First-principles data

LiCoSiO4 in Imma | HSE06 | lattice thermal conductivity along a at 300 K by the Boltzmann equation in HSE06 54.30 W/(m K) | lattice thermal conductivity along b at 300 K by the Boltzmann equation in HSE06 53.36 W/(m K) | lattice thermal conductivity along c at 300 K by the Boltzmann equation in HSE06 54.77 W/(m K) | free path beyond which half of the heat is carried at 300 K by the Boltzmann equation in HSE06 119.3 nm | mean lattice thermal conductivity with one isotope of each element at 300 K by the Boltzmann equation in HSE06 55.30 W/(m K) | share of the heat-carrying phonons' scattering that is by four-phonon collisions at 300 K by the Boltzmann equation in HSE06 1.7 %
rhombohedral Al7Ga2Li11 in R-3m, rhombohedral | r²SCAN, from the optical spectrum | plasma energy of the free electrons 3.91 eV
tetragonal As2HgSn in I-42d, tetragonal | HSE06 with spin-orbit coupling | inversion energy by HSE06 (negative if inverted) -0.84 eV
monoclinic gallium(II) sulfide (GaS) in P2/m, monoclinic | HSE06+D3 | energy of formation -0.7 eV/atom; vs lab value: GaS (P63/mmc): formation enthalpy -209.3 kJ/mol (298 K)
Ti4ON4 in I4/m | r2SCAN | shear modulus 169 GPa | Young's modulus 415 GPa
trigonal S2Sb in P-3m1, trigonal | rev-vdW-DF2 | density 4.40 g/cm³ | energy above competing phases 120 meV/atom | states at Fermi level 0.58 per eV per atom
cubic BiO6SrTi2 in Fm-3m, cubic | r²SCAN, from the optical spectrum | plasma energy of the free electrons 3.76 eV
rhombohedral Na2Zn17 in R-3m, rhombohedral | r2SCAN | mean ε2 of the transitions between bands from 800 to 2500 nm 77.9 | mean absorption of a small sphere in water from 700 to 1350 nm 2.2 μm² per μm³ | mean absorption of a small sphere in water from 400 to 700 nm 8.7 μm² per μm³
monoclinic Cd2O8Sn3 in C2/m, monoclinic, temperature: 900, bands: hse06, carriers: electrons, doping: 19 | AMSET without the carriers' screening of phonons (r²SCAN's bands fitted to HSE06's, with spin-orbit coupling) | mobility of electrons at 900 K by AMSET 19 cm²/(V s) | mobility of electrons at 900 K by AMSET along the second-best axis 19 cm²/(V s) | share of polar phonons in the pure crystal's scattering of electrons at 900 K 98 % | rate at which polar phonons scatter electrons in the pure crystal at 900 K 332.1 per ps | mobility with 10¹⁹ electrons per cm³ at 900 K by AMSET 17 cm²/(V s) | conductivity with 10¹⁹ electrons per cm³ at 900 K by AMSET 27 S/cm
ilmenite-type calcium stannate, carriers: electrons | PBEsol, with HSE06's band energies | electron mobility from full matrix elements, along the best axis 160 cm²/(V s) | electron mobility in the basal plane, where the crystal is tetragonal, trigonal or hexagonal 160 cm²/(V s) | electron mobility along c, where the crystal is tetragonal, trigonal or hexagonal 120 cm²/(V s) | weighted electron mobility, the mobility times the density-of-states mass to the power 3/2 35 cm²/(V s) | momentum relaxation time of electrons 33 fs | size of the Seebeck coefficient with 10¹⁸ electrons per cm³, by that model 320 μV/K
NiCr2O7 in P21, temperature: 300 | r²SCAN+U | share of the heat-carrying phonons' scattering that is by four-phonon collisions at 300 K by the Boltzmann equation in r2SCAN+U 31.6 % | free path beyond which half of the heat is carried at 300 K by the Boltzmann equation in r2SCAN+U 18.3 nm
Ba11InSb3As6 in Iba2, temperature: 300 | Boltzmann equation in r²SCAN | mean width of the phonons, as a share of their frequency, at 300 K by the Boltzmann equation in r2SCAN 7.16 % | share of the lattice thermal conductivity that is tunnelling between modes at 300 K by the Boltzmann equation in r2SCAN 68.57 %